non-crystalline SiO2 with 4.1 surface OH groups per square nanometer, reaction C11H19O2* + H2O → Hthd + OH* at a full inhibitor layer of 2,2,6,6-tetramethyl-3,5-heptanedione (enol) (bound by Hthd + OH* → C11H19O2* + H2O; 1.4 per nm²), in-plane cell area 1.45 nm² | r2SCAN+rVV10 (remark: one patch of a glass that a learned potential made; the reference surface relaxed to a lower form; the slab has a lower form) | interatomic distance across the newly formed O–Si bond in the relaxed product 1.62 Å
4H-SiC(000-1) with bilayer-height steps and H termination away from the reaction site, reaction H2O(g) → OH* + H* (dissociative adsorption; OH goes to the Si atom and H to the C atom) at an atom of a step's edge and a top atom bonded to it (bare Si and bare C), in-plane supercell area 2.62 nm² | r2SCAN+rVV10 | interatomic distance of the newly created O-Si bond in the reaction product 1.67 Å | interatomic distance of the newly created H-C bond in the reaction product 1.10 Å